Calculated properties

| crystal | case | theory | remark | result |
|---|---|---|---|---|
| isolated neutral Tc–Ta atom pair | head-on approach along the lowest potential curve found, at the stated c.m. energy | scalar-relativistic PBE0 | not checked against measurements | distance of closest approach (at 300 eV) 0.933 Å; distance of closest approach (at 1000 eV) 0.709 Å; distance of closest approach (at 3000 eV) 0.523 Å |
| (001) CuCl2 surface | reaction Cu(OCH3)* + Cl* → Cu vacancy + CuCl(OCH3)(g) at a top Cu atom (originally bonded to 4 Cl), 1.67 nm² surface cell | HSE06-D3(BJ)//r2SCAN+rVV10 | not checked against measurements; a lower magnetic state may exist; its electronic state is in doubt | desorption energy of the etch product 3.97 eV |
| SiO(ads) on hex. MoSi2(10-11) (Si-term.) | - | rev-vdW-DF2 | - | shortest bond from adsorbate O to surface Si 1.73 Å; shortest bond from adsorbate O to surface Mo 2.25 Å; shortest bond from adsorbate Si to surface Si 2.57 Å; shortest bond from adsorbate Si to surface Mo 2.81 Å; O-Si bond length within the adsorbate 1.77 Å |
| H interstitial in amorphous In-Ga-O (In:Ga = 1:1) | Δμ = 0 relative to ½H2, EF = CBM, sample 7 with 180 atoms | HSE06 (relaxed in HSE06) | a learned potential made the glass; not checked against measurements | formation energy at the most stable site (charge +1) -1.34 eV; formation energy at the most stable site (charge -1, counting only the hydride at -1) 0.82 eV |